Simulation summary

crystal; symmetry; theory; result
ScZr2Bi; Cmcm; r2SCAN; "interband contribution to ε_2 at 3 eV 16; interband contribution to ε_2 at 5 eV 10"
Pd4BiAs; P21/m; r2SCAN; "interband contribution to ε_2 at 3 eV 11; interband contribution to ε_2 at 5 eV 7.5"
Y2MgRh3; P-3m1; r2SCAN; "interband contribution to ε_2 at 0.5 eV 58; interband contribution to ε_2 at 0.75 eV 50; interband contribution to ε_2 at 1 eV 41; interband contribution to ε_2 at 1.25 eV 28; interband contribution to ε_2 at 1.5 eV 19; interband contribution to ε_2 at 2 eV 12"
Y4SiS3; I4/mmm; r2SCAN; "interband contribution to ε_2 at 3 eV 6.2; interband contribution to ε_2 at 5 eV 5.4"
NiSnP; P21/c; r2SCAN; "interband contribution to ε_2 at 0.5 eV 20; interband contribution to ε_2 at 0.75 eV 28; interband contribution to ε_2 at 1 eV 29; interband contribution to ε_2 at 1.25 eV 29; interband contribution to ε_2 at 1.5 eV 36; interband contribution to ε_2 at 2 eV 33"
Y3NiAl3Sn2; P-62m; r2SCAN; "interband contribution to ε_2 at 0.5 eV 19; interband contribution to ε_2 at 0.75 eV 13; interband contribution to ε_2 at 1 eV 17; interband contribution to ε_2 at 1.25 eV 20; interband contribution to ε_2 at 1.5 eV 27; interband contribution to ε_2 at 2 eV 19"
Ti8PdAg3; P4/mmm; r2SCAN; "interband contribution to ε_2 at 3 eV 12; interband contribution to ε_2 at 5 eV 6.2"
Y3Nb2Al9; Immm; r2SCAN; "interband contribution to ε_2 at 0.5 eV 61; interband contribution to ε_2 at 0.75 eV 42; interband contribution to ε_2 at 1 eV 31; interband contribution to ε_2 at 1.25 eV 28; interband contribution to ε_2 at 1.5 eV 25; interband contribution to ε_2 at 2 eV 21"
Sn4AsTe3; P4/mmm; r²SCAN+rVV10; "interband contribution to ε_2 at 0.5 eV 31; interband contribution to ε_2 at 0.75 eV 6.4; interband contribution to ε_2 at 1 eV 13; interband contribution to ε_2 at 1.25 eV 43; interband contribution to ε_2 at 1.5 eV 76; interband contribution to ε_2 at 2 eV 42"
Y3Ru3InGa8; Pm-3m; r2SCAN; "interband contribution to ε_2 at 3 eV 13; interband contribution to ε_2 at 5 eV 11"
CaMgAl; Amm2; r2SCAN; "interband contribution to ε_2 at 0.5 eV 97; interband contribution to ε_2 at 0.75 eV 70; interband contribution to ε_2 at 1 eV 48; interband contribution to ε_2 at 1.25 eV 34; interband contribution to ε_2 at 1.5 eV 24; interband contribution to ε_2 at 2 eV 12"
Sc3Ni4Sn4; Immm; r2SCAN; "interband contribution to ε_2 at 3 eV 14; interband contribution to ε_2 at 5 eV 8.6"